Calculated properties

compound; space group; method; interband contribution to ε_2 at 3 eV; interband contribution to ε_2 at 5 eV
Ca3Au2; P4/mbm; r²SCAN; 2.6; 4.0